First-principles data

Compound & Case & Method & Remark & Result \\
\hline
bare Ir(111) & Cl atom (in Cl3Si; bonded to Si, and to Ir of the surface) of reacted Si2Cl6 (split into Cl2Si (on Ir), Cl3Si (on Ir) and Cl (on Ir)), coverage 0.98 per nm² & r²SCAN ΔSCF on r²SCAN+rVV10 geometries & not checked against measurements; other products may be lower & Cl 2p3/2 core-electron binding energy shift (ΔCEBE) relative to Cl bound to Si in an isolated Si₂Cl₆ molecule once the adsorbate-free substrate's work function is added -2.08 eV; initial-state contribution to the chlorine 2p3/2 chemical shift from chlorine bonded to silicon in Si₂Cl₆ vapour, corrected by adding the adsorbate-free substrate's work function 0.65 eV; Cl 2p3/2 final-state shift (screening part only) vs. Si-bonded Cl in Si₂Cl₆(g), after adding the adsorbate-free surface work function -2.73 eV \\
bare, unpassivated amorphous InGaZnO₄ & Cl atom (bonded to Zr, and to Ga of the surface) of intact adsorbed ZrCl4, coverage 0.86 × 10¹⁴ cm⁻² & r²SCAN ΔSCF on r²SCAN+rVV10 geometries & not checked against measurements; one small patch, and a learned potential made the glass & Cl 2p3/2 core-electron binding energy shift (ΔCEBE) relative to Cl bound to Zr in an isolated ZrCl₄ molecule -1.34 eV; initial-state component of the Cl 2p3/2 binding energy shift with respect to Cl bound to Zr in gaseous ZrCl₄ -0.12 eV; final-state contribution to the Cl 2p3/2 core-level shift relative to Cl bonded to Zr in gas-phase ZrCl₄ -1.22 eV \\
(101)-oriented α-cristobalite SiO₂ with a single-silanol surface concentration of 4.9 × 10¹⁴ cm⁻² & Cl atom (in Cl2HOZr; bonded to Zr; one of 2 alike) of the adsorbed product of the step O-ZrCl3* + H2O → O-ZrCl2(OH)* + HCl (earlier: ZrCl4 binds at O-H and loses Cl as HCl), coverage 0.61 × 10¹⁴ cm⁻² & HSE06 ΔSCF on r²SCAN+rVV10 geometries & not checked against measurements; the product may have lower forms & Cl 2p3/2 core-electron binding energy shift (ΔCEBE) relative to Cl bound to Zr in an isolated ZrCl₄ molecule -1.81 eV \\
Ru(0001) surface with a 1/4 ML p(2×2) oxygen adlayer in hcp hollow sites & Cl atom (bonded to Mo, and to Ru of the surface; one of 2 alike) of intact adsorbed MoO2Cl2, coverage 0.99 × 10¹⁴ cm⁻² & r²SCAN ΔSCF on r²SCAN+rVV10 geometries & not checked against measurements; at best metastable, as a reacted form is lower & Cl 2p3/2 core-electron binding energy shift (ΔCEBE) relative to Cl bound to Mo in an isolated MoO₂Cl₂ molecule once the adsorbate-free substrate's work function is added -2.97 eV; initial-state contribution to the chlorine 2p3/2 chemical shift from chlorine bonded to molybdenum in MoO₂Cl₂ vapour, corrected by adding the adsorbate-free substrate's work function -0.33 eV; Cl 2p3/2 final-state shift (screening part only) vs. Mo-bonded Cl in MoO₂Cl₂(g), after adding the adsorbate-free surface work function -2.64 eV \\
Mo(110), with half a layer of O in threefold hollows (2×1) & Cl atom (in Cl2Ti; bonded to Ti) of reacted TiCl4 (split into Cl2Ti (on Mo and O) and 2 × Cl (on Mo)), coverage 0.89 per nm² & PBEsol ΔSCF on r²SCAN+rVV10 geometries & not checked against measurements; other products may be lower & Cl 2p3/2 core-electron binding energy shift (ΔCEBE) relative to Cl bound to Ti in an isolated TiCl₄ molecule once the adsorbate-free substrate's work function is added -2.48 eV \\
bare α-Al2O3(0001) & Cl atom (bonded to Si, and to Al of the surface) of intact adsorbed SiCl4, coverage 0.73 per nm² & PBEsol ΔSCF on r²SCAN+rVV10 geometries & not checked against measurements; at best metastable, as a reacted form is lower & Cl 2p3/2 core-electron binding energy shift (ΔCEBE) relative to Cl bound to Si in an isolated SiCl₄ molecule -0.01 eV \\